{"formula": "TaRuRh2", "sg": "P4/mmm", "case": "neutral Ru-on-Ta antisite, 32-atom cell, from the pure elements", "xc": "HSE06 hybrid DFT", "remark": "doubtful: it includes the strain energy of another functional's geometry", "formation energy [eV]": 3.3}
{"formula": "MgY3N", "sg": "Pm-3m", "case": "neutral N monovacancy (VN), 40-atom supercell, elemental reference states", "xc": "r2SCAN meta-GGA", "formation energy [eV]": 4.3}
{"formula": "La2Ag4ZnGa3", "sg": "P-4m2", "case": "neutral La monovacancy (VLa), 30-atom supercell, elemental reference states", "xc": "r2SCAN meta-GGA", "formation energy [eV]": 3.9}
{"formula": "Pb6S2SeTe3", "sg": "C2", "case": "neutral Te monovacancy (VTe) (site 1 of 3), 36-atom supercell, elemental reference states", "xc": "r2SCAN meta-GGA", "formation energy [eV]": 2.2}
{"formula": "Hf2MoRu", "sg": "P4/mmm", "case": "neutral B interstitial, 32-atom cell, from the pure elements", "xc": "N12", "remark": "doubtful: it includes the strain energy of another functional's geometry", "formation energy [eV]": -0.6}
{"formula": "Ti2Al", "sg": "P-62m", "case": "neutral Ti monovacancy (VTi) (next to 6 Al and 6 Ti), Al-rich environment, 36 atoms per supercell", "xc": "DFT-LDA", "remark": "doubtful: it includes the strain energy of another functional's geometry", "formation energy [eV]": 2.5}
{"formula": "MgSc14Hf", "sg": "P4/mmm", "case": "neutral Sc monovacancy (VSc) (site 1 of 5), 32-atom supercell, elemental reference states", "xc": "r2SCAN meta-GGA", "formation energy [eV]": 1.9}
{"formula": "Ba8AuAg3", "sg": "R-3m", "case": "neutral Ba monovacancy (VBa) (next to 2 Ag and 1 Au), 24-atom supercell, elemental reference states", "xc": "r2SCAN meta-GGA", "formation energy [eV]": 1.6}
{"formula": "Ca4GeSe5", "sg": "I4", "case": "neutral Ge on the Ca site (GeCa), 30-atom supercell, elemental reference states", "xc": "GGA-PBEsol", "formation energy [eV]": 3.8}
{"formula": "InGa5PSb5", "sg": "P3m1", "case": "neutral In on the Ga site (InGa) (site 3 of 5), 36-atom supercell, elemental reference states", "xc": "r2SCAN meta-GGA", "formation energy [eV]": 0.2}
{"formula": "NaCl-type NpN", "case": "neutral Np monovacancy (VNp), N-rich environment, 32 atoms per supercell", "xc": "r2SCAN meta-GGA", "remark": "doubtful: it includes the strain energy of another functional's geometry", "formation energy [eV]": 0.1}
{"formula": "Fe7Ni", "sg": "I4/mmm", "case": "neutral Fe monovacancy (VFe) (site 1 of 3), Fe-rich environment, 32 atoms per supercell", "xc": "GGA-PBEsol", "formation energy [eV]": 1.7}
{"formula": "LaNiSiN", "sg": "P4/nmm", "case": "neutral La monovacancy (VLa), 32-atom supercell, elemental reference states", "xc": "GGA-PBEsol", "remark": "doubtful", "formation energy [eV]": 4.9}
{"formula": "MgScZr2", "sg": "Pmm2", "case": "neutral Zr monovacancy (VZr) (next to 2 Mg, 4 Sc and 6 Zr), 32-atom supercell, elemental reference states", "xc": "DFT-LDA", "remark": "doubtful: it includes the strain energy of another functional's geometry", "formation energy [eV]": 2.6}
{"formula": "Y6BiSe5", "sg": "C2/m", "case": "neutral B interstitial (B_{i}), 36-atom supercell, elemental reference states", "xc": "HSE06 hybrid DFT", "remark": "doubtful: it includes the strain energy of another functional's geometry", "formation energy [eV]": 2.7}
{"formula": "Pt6Ga8Si", "sg": "R-3", "case": "neutral Ga monovacancy (VGa) (11-fold site), 30-atom supercell, elemental reference states", "xc": "r2SCAN meta-GGA", "formation energy [eV]": 0.9}